Computed values

We ran r²SCAN on rhombohedral TaCrC (space group #166) and found that its volume per atom is 12.5 Å^3/atom.
When cubic YGe3N5 (space group #198) is calculated with r²SCAN, the volume per atom is 12.4 Å^3/atom.
We ran r2SCANh on tetragonal CsNaLaTaO5 (space group #129) and found that its volume per atom is 16.2 Å^3/atom.
We ran r2SCAN+rVV10 on Ni3FeV4Te8 (space group Pm) and found that its volume per atom is 22.3 Å^3/atom.
When orthorhombic BiMo2O7 (space group #63) is calculated with r2SCAN+rVV10, the volume per atom is 13.5 Å^3/atom.
We ran r²SCAN on Cu4AlB (space group Aem2) (no spin) and found that its volume per atom is 11.9 Å^3/atom.
We ran r2SCAN+U on monoclinic GeRuO4 (space group #14) and found that its volume per atom is 10.0 Å^3/atom.
We ran r2SCAN+rVV10 on orthorhombic RbAuIn2 (space group #63) and found that its volume per atom is 29.6 Å^3/atom.